Computed values

HSEsol gives copper silver oxide (CuAg$_2$O) in C2/m, no. 12 a DOS within ~0.4 eV of E$_F$ of 0.129 states/eV per atom.

PBEsol gives a substitutional N impurity at the O site in zirconium titanium palladium oxide (ZrTi$_2$PdO) in I4/mcm, no. 140 (1/6 substitution) a DOS within ~0.4 eV of E$_F$ of 0.805 states/eV per atom.

LDA predicts that Bi substituting for Te (site 2 of 4) in a sheet of TaMoTe4 (1 in 24) has a DOS within ~0.4 eV of E$_F$ of 0.441 states/eV per atom.

N12 predicts that lanthanum rhodium selenide (La$_2$RhSe) in R$\bar{3}$m, no. 166 has a DOS within ~0.4 eV of E$_F$ of 0.598 states/eV per atom.

PBEsol gives a substitutional Al impurity at the Co site in Ca$_2$CoC$_2$N$_2$ in Ibam, no. 72 (1/4 substitution) a DOS within ~0.4 eV of E$_F$ of 0.270 states/eV per atom.

r²SCAN+rVV10 gives a substitutional Ir impurity at the Co site in cobalt zirconium silicide (Co$_2$ZrSi$_2$) in I4/mmm, no. 139 (dopant: Ir, 25%) a DOS within ~0.4 eV of E$_F$ of 0.463 states/eV per atom.

r2SCAN gives a neutral Sn-on-Si antisite defect (site 4 of 5) in Sn$_2$Si$_5$C in Pm, no. 6 (32-atom supercell) a DOS within ~0.4 eV of E$_F$ of 0.211 states/eV per atom.

LDA predicts that a substitutional Cu impurity at the Ni site (5-fold site) in hafnium titanium nickel silicide (HfTi$_2$Ni$_2$Si$_3$) in Pm, no. 6 (1/8 substitution) has a DOS within ~0.4 eV of E$_F$ of 0.824 states/eV per atom.

PBEsol predicts that Pt substituting for Pd (site 2 of 3) in IrPd5 in P-6m2 (1 in 45) has a DOS within ~0.4 eV of E$_F$ of 1.719 states/eV per atom.

r2SCAN predicts that a substitutional Ni impurity at the Au site in intermetallic Au$_2$Zn$_3$ in P$\bar{3}$m1, no. 164 (1/18 substitution) has a DOS within ~0.4 eV of E$_F$ of 0.338 states/eV per atom.

HISS predicts that L12 YPd$_3$ has a DOS within ~0.4 eV of E$_F$ of 0.238 states/eV per atom.

r²SCAN+SOC gives a neutral B interstitial in Ca3Pd2 in P4/mbm (30-atom cell) a DOS within ~0.4 eV of E$_F$ of 0.461 states/eV per atom.

HSE06 gives cesium gold cadmium oxide (Cs$_2$AuCdO) in P$\bar{1}$, no. 2 a DOS within ~0.4 eV of E$_F$ of 0.147 states/eV per atom.

PBEsol+D4 predicts that a neutral Au-on-U antisite defect in intermetallic UAu$_2$Al$_2$ in Cmme, no. 67 (30-atom supercell) (remark: not the ground state) has a DOS within ~0.4 eV of E$_F$ of 1.451 states/eV per atom, a spin polarization around the Fermi energy of 64.28 %, a total magnetization of the cell of 12.74 Bohr magnetons and a largest local magnetic moment (spin contribution) of 2.262 Bohr magnetons.

HSE06 gives a neutral Ti vacancy in intermetallic TiRh$_2$Pd in P4/mmm, no. 123 (32-atom supercell) a DOS within ~0.4 eV of E$_F$ of 0.664 states/eV per atom.

rev-vdW-DF2 gives hafnium tantalum niobium sulfide (HfTaNb$_2$S$_8$) in C2/m, no. 12 a DOS within ~0.4 eV of E$_F$ of 0.376 states/eV per atom.